r2SCAN+rVV10//rev-vdW-DF2 gives the reaction RhCl(CO)2* + Al* → Rh(CO)2* + AlCl* on Rh(111) precovered with 11.9 Al per nm² (in-plane cell area 1.01 nm²) (remark: the same calculation in rev-vdW-DF2 missed its lab check on clean surfaces' barriers; a bond is so stretched that an adsorbate may be little more than its pieces; an adsorbed state may be short-lived; it may split as it lands; the surface itself rearranges; the layer rearranges into a higher form than its reference, and a lower one may exist; the search may have missed a lower arrangement of the layer; the barrier may be too low, as DFT didn't follow the whole path; no saddle, as the path falls straight to the products; the slab's lower magnetic state isn't used; the top lies below the separated reactants or products) a maximum energy along the proposed reaction path, relative to the separately adsorbed reactants of -0.12 eV. r2SCAN+rVV10 predicts that a single Ge adatom on Al(110) (remark: this method missed its lab check on barriers; the search for paths was incomplete; a saddle lies slightly off the traced path) has a ΔE_hop, easy direction of 0.745 eV, a hopping diffusion barrier along the second easiest direction of 0.914 eV and an adatom–surface atom exchange barrier, Eex of 0.938 eV. transition-state theory on PBEsol with r2SCAN+rVV10's prefactor predicts that a single tungsten adatom on Ta(110) whose surface layer is a quarter Ga (remark: not checked against measurements; the added element's arrangement is assumed; the prefactor is assumed, and may be tenfold off) has a site-exchange rate per path with a top-layer atom, 25 °C of 1.7e-05 s⁻¹, a site-exchange rate per path with a top-layer atom, 100 °C of 0.051 s⁻¹, a site-exchange rate per path with a top-layer atom, 250 °C of 470 s⁻¹ and a site-exchange rate per path with a top-layer atom, 400 °C of 74000 s⁻¹. HISS predicts that a Si dangling bond (backed by two Si and one Ge, a centre of the Pb family) with added SH near the interface of SiO2 on Si0.75Ge0.25(001) strained to the silicon lattice (located in Si0.75Ge0.25, interface 1 at a distance of 0.9 Å) (remark: one site in one model; shallow levels aren't counted; a lower structure may be missing; its depth differs with its charge) has a lowest-energy charge state over the entire Si0.75Ge0.25 bandgap of 0.00 e.